| crystal | system | theory | remark | core-level Mg 2p3/2 binding energy (from the vacuum level of the adsorbate-free surface, calibrated to one measured line) [eV] |
|---|---|---|---|---|
| pristine MgO(100) | surface Mg atom (bonded to 5 O, and to C of the adsorbate; 0.2 Å above the adsorbate-free surface's top heavy atom) beside intact adsorbed hexafluorobutadiene, coverage 0.71 per nm² | PBEsol ΔSCF on r2SCAN+rVV10 geometries | its lab check passed, but had no case like this; its calibration, in a metal, may not carry over; at best metastable, as a reacted form is lower | 53.71 |